{"formula": "polar orthorhombic (Pca21) Hf0.5Zr0.5O2 with Al on 3.12% of the cation sites and F on 1.56% of the anion sites", "case": "0 GPa, one Zr16Hf15AlO63F quasirandom supercell, spatially uniform +P to −P switching, tetragonal pathway", "xc": "LDA", "remark": "not checked against measurements", "ferroelectric switching barrier [meV per formula unit]": 49.3, "total energy change on polarization reversal with the dopant configuration frozen [meV per formula unit]": 9.0, "switched charge density along c divided by two (P_s) [μC/cm2]": 53.4}
{"formula": "Bi-substituted polar orthorhombic ZrO2 with Bi on 18.8% of cation sites and 4.69% of the O sites vacant to compensate it", "case": "σ = 0, Zr26Bi6O61 SQS (one configuration), homogeneous P reversal through Pbcm, O anions traversing the metal planes", "xc": "HSE06 on r2SCAN+rVV10 geometries", "remark": "not checked against measurements; a more distorted form of the stress-free polar phase is lower", "ferroelectric switching barrier [meV per formula unit]": 179.4}